Calculated properties

compound  symmetry  case  method  remark  result
MgAgCl3  R-3  neutral Cl vacancy, 40-atom cell, from the pure elements  DFT-HSE06  doubtful: it includes the strain energy of another functional's geometry  ΔE_f 3.4 eV
MgPd3Cu2  P-3m1  (10-10) surface, 11.1 Å film  DFT-PBEsol  doubtful: the k-mesh, or the interpolation on it, may be too coarse  WF 4.7 eV
Ga3ZnLa  -  slab cut parallel to the (100) plane, about 9 Å thick, with indium in place of the outermost gallium  DFT-PBEsol  -  WF 4.0 eV
Pb6S2Te3Se  #8  -  HISS  -  volume per atom 31 Å^3/atom
Nb2SrKO6  #65  C(O) (site 1 of 2), 1 out of 18  AM05  -  D(E) averaged from about 0.4 eV below to about 0.4 eV above E_F 0.129 states/eV per atom
In2AgNaTe4(100) surface  #121  film thickness 16.0 Å  DFT-r2SCAN  -  valence band maximum below the vacuum level 4.9 eV
RuAsTe(001) surface  #14  film thickness 8.8 Å  optB88-vdW  -  WF 4.8 eV
TiZrThO6  #8  -  DFT-PBEsol  -  K_0 149 GPa
PtSrH4  #71  neutral V(H), simulation box of 36 atoms  HSE12s  doubtful  net spin magnetic moment per cell 1 μB
V2Hf3S10  #12  -  MACE-MPA-0 (machine-learned potential)  doubtful: it includes the strain energy of another functional's geometry  ΔE_f -1.2 eV atom⁻¹
alumina (Al2O3)  #60  vanadium-on-Al substitution, 12.5% V substitution  DFT-HSE06  doubtful  largest local magnetic moment (spin contribution) 1.617 μB
Ca3NiGa3  P-1  Fe substituting for Ni, 1 in 4  DFT-PBEsol  -  lattice parameter a 4.188 Å; b-axis length 5.884 Å; lattice constant c 13.77 Å; avg. dopant–NN distance (4 neighbors) 2.409 Å; per-atom volume change ΔV/V_0 0.162 %